Computed values

monoclinic Fe3CoRh4As8 [Cm] | r2SCAN meta-GGA | mean nearest-neighbour (NN) distance of cobalt for a coordination number of 10 2.638 Å | mean nearest-neighbour (NN) distance of iron for a coordination number of 10 2.627 Å